First-principles data

At the r2SCAN+rVV10//rev-vdW-DF2 level, the step in which adsorbed Al(CH3)2 and adsorbed RuF5 react to give adsorbed Al(CH3)2F and adsorbed RuF4 on Al/Ru-terminated RuAl(110) (remark: the same calculation in rev-vdW-DF2 missed its lab check; the slab's lower magnetic state isn't used) shows an activation barrier from the separately adsorbed reactants of 0.11 eV.

At the optB88-vdW//rev-vdW-DF2 level, Ru(dmpd)2 adsorbed on Ru(10-15) precovered with 5.9 O per nm² (1.69 nm² cell, dmpd: 2,4-dimethylpentadienyl) (remark: the same calculation in rev-vdW-DF2 missed its lab check on clean surfaces; the layer rearranges into a higher form than its reference, and a lower one may exist; the search may have missed a lower arrangement of the layer) shows an adsorption energy (negative if bound) of -2.72 eV.

At the harmonic transition-state theory on rev-vdW-DF2 level, the reaction Si3H8* → SiH3SiH2SiH2* + H* on Si/Ti-terminated Ti5Si3(0001) (remark: this method missed its lab check on barriers; the program warned about an electronic state; it probably has a faster way to split) shows a log10 of the forward rate constant in s⁻¹ (200 °C) of 9.9, a log10 of the forward rate constant in s⁻¹ (300 °C) of 10.3, a log10 of the forward rate constant in s⁻¹ (400 °C) of 10.6 and a log10 of the reaction probability per collision from the gas (300 °C) of 0.0.

At the r2SCAN+rVV10 level, the reaction In-O + HCl → In-Cl + H-O of one molecule with one In-O bond in amorphous InGaZnO4 (at one 2.12 Å bond picked for a low transition state, with the attacked In bonded to 6 O, and the leaving O to 1 Zn and 2 In at angles of 116° and 138° to the bond) (remark: a learned potential made the glass; other bonds change too; the molecule falls apart with no barrier) shows a zero-point correction to the reaction energy (from the free gas and the empty glass) of 0.17 eV.